Formula  Symmetry  System  Method  Remark  ΔE_sub [eV]
ordered Mg2Si0.25Ge0.75  Pm-3m, cubic  Sb replacing Ge, 1 in every 6 substituted  LAK  doubtful: it includes the strain energy of another functional's geometry  0.41